Simulation summary

tetragonal Ag₂HgI₄ / PBE / density: 5.47 g/cm³ / energy above competing phases: -6 meV/atom / cohesive energy: 1.79 eV/atom; vs measured: density = 6.02 g/cm³